First-principles data

Task: estimate the RPBE result for Fe$_{2}$BSb (P2$_{1}$, No. 4) (+2.25% (001) biaxial strain).
Answer: density of states within about 0.2 eV of the Fermi level 0.615 states/eV per atom, spin polarisation near the Fermi level -38.00 % and largest spin moment on one atom 2.299 μB

Q: What does WC give for LiMg$_{2}$ intermetallic (P$\bar{3}$m1, No. 164)?
A: The density of states within about 0.2 eV of the Fermi level is 0.436 states/eV per atom.

Task: estimate the DFT-PBE result for Zn$_{2}$Al$_{3}$ intermetallic (C2/m, No. 12).
Answer: density of states within about 0.2 eV of the Fermi level 0.354 states/eV per atom

Q: What does DFT-PBE give for Heusler FeCo$_{2}$In (Fm$\bar{3}$m, No. 225) (uniaxial strain ε = +1% along [111]) (remark: doubtful)?
A: The density of states within about 0.2 eV of the Fermi level is 0.350 states/eV per atom and the spin polarisation near the Fermi level is 17.18 %.

Q: What does WC give for HfTi2N3 (I4/mmm)?
A: The density of states within about 0.2 eV of the Fermi level is 0.364 states/eV per atom.

Q: What does vdW-DF-cx give for NiZn intermetallic (R$\bar{3}$m, No. 166)?
A: The density of states within about 0.2 eV of the Fermi level is 0.763 states/eV per atom.

Task: estimate the LDA+SOC result for barium silicide (BaSi) (Cmcm, No. 63).
Answer: density of states within about 0.2 eV of the Fermi level 0.348 states/eV per atom and mean Fermi velocity 2.912 10⁵ m/s

Task: estimate the vdW-DF-cx result for yttrium magnesium germanide (YMgGe) (Cmcm, No. 63).
Answer: density of states within about 0.2 eV of the Fermi level 0.558 states/eV per atom

Q: What does DFT-PBE give for rock-salt CrN (Fm-3m) (-1% uniaxial strain along [111]) (remark: not the ground state; doubtful: the average over energy may be far from the value at the Fermi level itself, and can even change the other way)?
A: The density of states within about 0.2 eV of the Fermi level is 1.145 states/eV per atom.

Q: What does DFT-PBEsol give for TiCrCN (R3m, No. 160) (remark: not the ground state)?
A: The density of states within about 0.2 eV of the Fermi level is 0.748 states/eV per atom, the mean Fermi velocity is 2.353 10⁵ m/s, the spin polarisation near the Fermi level is 43.28 % and the largest spin moment on one atom is 1.637 μB.

Q: What does DFT-PBE give for Ti$_{2}$ReRu intermetallic (Fm$\bar{3}$m, No. 225)?
A: The density of states within about 0.2 eV of the Fermi level is 0.747 states/eV per atom and the mean Fermi velocity is 4.511 10⁵ m/s.

Q: What does DFT-PBE give for a two-dimensional structure of chromium selenide (CrSe$_{2}$) (remark: not the ground state)?
A: The density of states within about 0.2 eV of the Fermi level is 0.790 states/eV per atom, the spin polarisation near the Fermi level is 85.39 % and the largest spin moment on one atom is 2.523 μB.

Task: estimate the DFT-PBE result for KYZn2Sb2 (Pmm2) (at 3 GPa) (remark: doubtful).
Answer: density of states within about 0.2 eV of the Fermi level 0.406 states/eV per atom

Q: What does DFT (r2SCAN) give for CrFe$_{3}$ intermetallic (R$\bar{3}$m, No. 166) (remark: not the ground state; doubtful)?
A: The density of states within about 0.2 eV of the Fermi level is 1.024 states/eV per atom, the mean Fermi velocity is 2.689 10⁵ m/s, the spin polarisation near the Fermi level is -26.18 % and the largest spin moment on one atom is 2.694 μB.

Q: What does DFT-PBEsol give for CsCl-type RuSi (uniaxial strain ε = -4.5% along [001]) (remark: doubtful)?
A: The density of states within about 0.2 eV of the Fermi level is 0.122 states/eV per atom.

Q: What does PW91 give for Ge2Ga2S5 (P-3m1)?
A: The density of states within about 0.2 eV of the Fermi level is 0.094 states/eV per atom.

Q: What does DFT-PBE give for Co6ZnGeC2 (P4/mmm) (-0.8% biaxial strain in the (001) plane)?
A: The density of states within about 0.2 eV of the Fermi level is 0.569 states/eV per atom.

Task: estimate the LDA (VWN) result for CoAg intermetallic (P4/mmm, No. 123) (lattice parameters set to CoPt values).
Answer: density of states within about 0.2 eV of the Fermi level 1.249 states/eV per atom, spin polarisation near the Fermi level -75.86 % and largest spin moment on one atom 1.624 μB

Task: estimate the optB88-vdW result for lead mercury telluride (PbHgTe$_{2}$) (R$\bar{3}$m, No. 166).
Answer: density of states within about 0.2 eV of the Fermi level 0.370 states/eV per atom, mean Fermi velocity 6.234 10⁵ m/s, shear modulus (Hill average) 11.92 GPa, Young's modulus (Hill average) 32.56 GPa, elastic constant C11 55.49 GPa and elastic constant C12 33.78 GPa

Task: estimate the DFT-PBEsol result for RuNiGe2 (P21/m) (+2.4% biaxial strain in the (001) plane, other dimensions held).
Answer: density of states within about 0.2 eV of the Fermi level 0.438 states/eV per atom, energy relative to the unstrained cell 17.91 meV/atom and mean in-plane stress, positive in tension 8.492 GPa

Task: estimate the DFT-PBE result for chromium molybdenum nitride (CrMoN$_{2}$) (P$\bar{3}$m1, No. 164) (uniaxial strain ε = +1.5% along [1$\bar{1}$00]).
Answer: density of states within about 0.2 eV of the Fermi level 0.665 states/eV per atom and mean Fermi velocity 4.414 10⁵ m/s

Q: What does DFT-PBE give for CoPt2NiSi4 (Pm) (+1.5% biaxial strain in the (001) plane, other dimensions held)?
A: The density of states within about 0.2 eV of the Fermi level is 0.278 states/eV per atom, the energy relative to the unstrained cell is 7.519 meV/atom and the mean in-plane stress, positive in tension is 5.745 GPa.

Q: What does LDA (VWN) give for ZrNbCN (P4/mmm) (+1% biaxial strain in the (001) plane, other dimensions held)?
A: The density of states within about 0.2 eV of the Fermi level is 0.369 states/eV per atom and the mean Fermi velocity is 7.703 10⁵ m/s.

Q: What does AM05 give for zirconium titanium niobium nitride (ZrTiNb$_{2}$N$_{4}$) (C2/m, No. 12)?
A: The density of states within about 0.2 eV of the Fermi level is 0.336 states/eV per atom.

Q: What does GFN1-xTB (tight binding) give for NbWS4 (P-6m2) (-1.6% biaxial strain in the (0001) plane)?
A: The density of states within about 0.2 eV of the Fermi level is 0.700 states/eV per atom, the energy relative to the unstrained cell is 4.847 meV/atom and the mean in-plane stress, positive in tension is -3.194 GPa.

Q: What does DFT-PBEsol give for cobalt indium oxide (Co$_{3}$InO$_{6}$) (R3, No. 146) (lattice parameters set to Ti$_{3}$InO$_{6}$ values)?
A: The density of states within about 0.2 eV of the Fermi level is 0.831 states/eV per atom, the spin polarisation near the Fermi level is -46.73 % and the largest spin moment on one atom is 2.521 μB.

Task: estimate the PW91 result for WMo$_{2}$ intermetallic (I4/mmm, No. 139).
Answer: density of states within about 0.2 eV of the Fermi level 0.586 states/eV per atom

Q: What does PW91 give for Cu6Ir3Pt (P-6m2) (-2.4% biaxial strain in the (0001) plane)?
A: The density of states within about 0.2 eV of the Fermi level is 0.867 states/eV per atom.

Task: estimate the revPBE result for Cr2PAs (P-6m2).
Answer: density of states within about 0.2 eV of the Fermi level 0.629 states/eV per atom, mean Fermi velocity 3.476 10⁵ m/s, spin polarisation near the Fermi level 25.05 % and largest spin moment on one atom 2.179 μB

Q: What does DFT-PBEsol give for mercury zinc gallium arsenide (HgZnGaAs$_{2}$) (P2/m, No. 10)?
A: The density of states within about 0.2 eV of the Fermi level is 0.350 states/eV per atom.

Task: estimate the optB86b-vdW result for ThPt5 (P6/mmm).
Answer: density of states within about 0.2 eV of the Fermi level 0.760 states/eV per atom

Task: estimate the AM05 result for Ti$_{2}$PdZn intermetallic (P4/mmm, No. 123) (-3% (001) biaxial strain, out-of-plane dimension fixed).
Answer: density of states within about 0.2 eV of the Fermi level 0.960 states/eV per atom and mean Fermi velocity 2.772 10⁵ m/s